Computed values

- monoclinic In4Te2SeS in Pm, 2D sheet, 2 ML: LDA valence band maximum below the vacuum level 5.55 eV
- Zn3STe2 in P3m1, (11-20) surface, 6.2 Å film: rSCAN valence band maximum below the vacuum level 5.72 eV
- InSb3Se3Te3, 2D sheet: LAK (remark: doubtful) valence band maximum below the vacuum level 5.33 eV
- 4H-SnS2 in P6_3mc, 2D sheet, 2 ML: LDA valence band maximum below the vacuum level 6.88 eV; vs experiment: SnS2 (P-3m1): ionisation energy = 6.44 eV (single crystal, 300 K, slight surface contamination, possible band bending, XPS)